Calculated properties

HSE06 run on Ba8PtHf7O24 (space group P-3m1) finished: calculated band gap = 4.43 eV
HSE06 run on PbMoO4 (space group I41/amd) finished: calculated band gap = 4.20 eV
HSE06 run on MgCuAs (space group I-4c2, #120) finished: calculated band gap = 0.71 eV
HSE06 run on Li₂SnS₂ (space group P-3m1, #164) finished: calculated band gap = 1.96 eV
HSE06 run on AcTaO₄ (space group Cmc2₁, #36) finished: calculated band gap = 4.79 eV
GW (G0W0@HSE06) run on Tl₂GeCl₆ (space group Fm-3m, #225), start: HSE06 finished: calculated band gap = 4.25 eV
HSE06 run on AgMgF₅ (space group C2/c, #15) finished: calculated band gap = 3.26 eV
HSE06 run on CaPt₃O₆ (space group C2/m, #12) finished: calculated band gap = 1.74 eV